{"compound": "Ca1 F4 Hg1", "space_group": "P4/mmm, No. 123", "system": "1 + 1 superlattice", "method": "PET-MAD-S 1.6 (machine-learned potential)", "ΔH_f [eV atom⁻¹]": -2.95}